First-principles data

At the rVV10 level, Pb₂SnGeF₈ [P4mm] (remark: doubtful) shows a conduction-band effective mass of 0.74 mₑ.